compound & symmetry & functional & result \\
\hline
Y₂PtSn₄ & Amm2, orthorhombic & r²SCAN & unscreened Drude ħω_p 3.69 eV; smallest principal value of unscreened ħω_p 2.46 eV; lowest volume plasmon energy E_p 13.63 eV; solar absorptance of an opaque sample 44 %; luminous transmittance of a 10 nm thick film 19 %; width of the hyperbolic region 0.00 eV \\
YRu₄Sn₆ & I4̄2m, tetragonal & r²SCAN & unscreened Drude ħω_p 1.41 eV; lowest volume plasmon energy E_p 16.03 eV; solar absorptance of an opaque sample 53 %; luminous transmittance of a 10 nm thick film 25 %; width of the hyperbolic region 0.00 eV; ⟨ε_2^inter⟩ (800–2500 nm) 16 \\
Sc6AgGa5 & Cmmm & r²SCAN & unscreened Drude ħω_p 2.62 eV; smallest principal value of unscreened ħω_p 2.52 eV; lowest volume plasmon energy E_p 13.89 eV; solar absorptance of an opaque sample 45 %; luminous transmittance of a 10 nm thick film 21 %; width of the hyperbolic region 0.00 eV \\
Ca₄SiP & P4/mmm, tetragonal & r²SCAN & unscreened Drude ħω_p 2.63 eV; smallest principal value of unscreened ħω_p 2.51 eV; lowest volume plasmon energy E_p 0.98 eV; interband absorption edge 1.46 eV; optical transparency window width ΔE above the plasmon 0.47 eV; solar absorptance of an opaque sample 70 % \\